Formula  Symmetry  Case  Theory  Remark  Result
In$_{2}$O$_{3}$ (amorphous)  -  O atom (bonded to 4 In; 3.30 Å from the defect) at interstitial H (charge -1; as H on metal; nearest metals In at 1.9 Å, In at 1.9 Å, In at 2.6 Å, In at 2.6 Å and In at 3.8 Å)  r²SCAN  such values missed their lab check; a learned potential made the glass; usually not the lowest form at this charge  C_Q (e²qQ/h) of ¹⁷O 1.19 MHz; quadrupole asymmetry parameter η 0.86
a-InGaZnO (In:Ga:Zn = 2:1:2)  -  O atom (bonded to 3 In and 1 Ga; 2.84 Å from the defect) at an O vacancy holding two H (charge 0; as two H on metals; the missing O was bonded to 2 In, 1 Ga and 1 Zn; nearest metals Zn at 1.9 Å, In at 2.2 Å, Ga at 2.3 Å, In at 2.6 Å and Zn at 3.1 Å)  HSE06 on r2SCAN geometries  such values missed their lab check; a learned potential made the glass; includes a lasting rearrangement of the glass  C_Q (e²qQ/h) of ¹⁷O 1.40 MHz
hydrogen adatom on the clean IrO$_{2}$ (110) surface  -  0.83/nm² coverage  r2SCAN+rVV10  the thin slab distorts  net Bader charge of the adsorbate 0.59 e; adsorption-induced work function change -0.46 eV; modulus of the adsorbate's Hirshfeld-projected spin magnetic moment 0.00 μ_B
amorphous Si3N4 with 4.3 NH2 and 4.3 NH per nm²  -  reaction N-H* + benzaldehyde → N-(benzaldehyde·H)*, 1.16 nm² cell, gas at 10 Pa  transition-state theory on r2SCAN+rVV10  this method missed its lab check on sticking probabilities; its edge-sharing tetrahedra may be unusually reactive; one patch of a glass that a learned potential made; the product can fall back, so it assumes a further step that takes 1 s; the slab has a lower form  log₁₀ of the net reaction rate per surface site (s⁻¹) at 150 °C, side reactions ignored -6.1; log₁₀ of the net reaction rate per surface site (s⁻¹) at 250 °C, side reactions ignored -6.5; log₁₀ of the net reaction rate per surface site (s⁻¹) at 350 °C, side reactions ignored -7.8; log₁₀ of the net reaction rate per surface site (s⁻¹) at 450 °C, side reactions ignored -8.8
rutile germanium dioxide  P4$_{2}$/mnm, no. 136  Si–vacancy complex ($\mathrm{Si_{Ge}}$–$\mathrm{V_{O}}$), charge +2, atom: Ge with 5 O at 1.77 to 1.87 Å, 2.1 Å from the defect  HSE06 ΔSCF on r2SCAN geometries  such values missed their lab check  Ge 2p binding energy shift with respect to the pristine bulk 1.05 eV
wurtzite AlN with In on 12.5% of the cation sites and Y on 12.5% of the cation sites  -  stress-free, one quasi-random Al36In6Y6N48 cell  HSE  not checked against measurements  a-axis length 3.244 Å; lattice constant c 5.141 Å
BuSH adsorbed on bare anatase TiO2(101)  -  0.86 intact molecules per nm²  r2SCAN+rVV10  -  min. d(S–Ti), adsorbate S to surface Ti 2.71 Å; shortest S-H···O hydrogen bond length, from adsorbate H to acceptor O 2.24 Å; largest change in S-C bond length on adsorption 0.014 Å
gallium-doped SiGe (F-43m) with a dopant concentration of 7.3×10²⁰ atoms/cm³ (3.12% of the germanium replaced)  -  atomically ordered alloy, neutral dopants on a regular lattice, r2SCAN cell of the dopant-free crystal, SOC off  TASK on r2SCAN geometries  not checked against measurements  free-hole-to-acceptor ratio p/N$_{A}$ 1
pseudomorphic palladium on a bare TiC (100) surface  -  -  GGA-PBEsol  the same calculation in r2SCAN+rVV10 missed its lab check on wetting  formation energy per atom of monolayer 1 relative to the unstrained bulk metal (negative = wetting) 0.15 eV; formation energy per atom of monolayer 2 relative to the unstrained bulk metal 0.05 eV; formation energy per atom of monolayer 3 relative to the unstrained bulk metal 0.02 eV; Δγ = (E$_{ML}$/sub − E$_{sub}$ − N E$_{bulk}$)/A 0.26 J m-2; −E$_{ads}$ per atom for the first monolayer, relative to free atoms (positive = bound) 4.29 eV
carbon-bridged OSG (SiCOH) with bridging CH$_{2}$:O = 1:3 (model Si$_{32}$C$_{16}$O$_{48}$H$_{32}$)  -  one H2 molecule, at the limiting aperture of a single model cell, centered 1.87 Å from the closest atom of the undeformed glass, with a nearest contact of 1.93 Å from diffusant H to network H  rev-vdW-DF2 on r2SCAN+rVV10 geometries  not checked against measurements; the glass is a bond-switching model  activation energy of permeability (peak of the lowest-barrier path across the glass, gas-phase reference) 0.09 eV; bottleneck energy of the easiest diffusion path through the glass, relative to the most stable site 0.20 eV
AlN:Sc (33.3 cat%), layered hexagonal structure with the layers fixed flat  -  ε$_{xx}$ = ε$_{yy}$ = 0% referred to the wurtzite phase's (0001) plane, one SQS realization, Al$_{32}$Sc$_{16}$N$_{48}$  LDA  the same calculation in HSE06 missed its lab check  calculated VBM–CBM gap (counting any defect levels) 1.23 eV
aqueous reaction H3PO4 + In(OH)2(NHIn(OH)2(H2O))(H2O) → P(O)(OH)2(OIn(OH)2(H2O)) + In(OH)2(NH2)(H2O)  -  in pure water, 1 M undissociated molecules, continuum solvation only  ωB97M-V/C-PCM//B3LYP-D4  checked against only a few measurements  ΔG at 25 °C -37.2 kJ mol⁻¹